DFT results

one Cu atom on a free-standing 1H-WS₂ sheet with an O impurity on one S site of the upper surface | rev-vdW-DF2 on r2SCAN+rVV10 geometries (remark: the same calculation in r2SCAN+rVV10 missed its lab check) | binding energy (at its deepest site, against the free atom, positive if bound): 1.08 eV | energy relative to the free atom (at the transition state for passing through): 3.83 eV | energy relative to an adatom on the pristine sheet (at its deepest site): 0.03 eV | energy relative to an adatom on the pristine sheet (at the transition state for passing through): 4.94 eV
Ta [Im-3m], H-N pair (interstitial H and interstitial N), 108-site supercell, 2.57 Å apart, sharing 2 host neighbours, H beside 4 Ta, N beside 6 Ta | PBEsol on rescaled r2SCAN geometries (remark: not checked against measurements) | binding energy (positive if they attract): -0.083 eV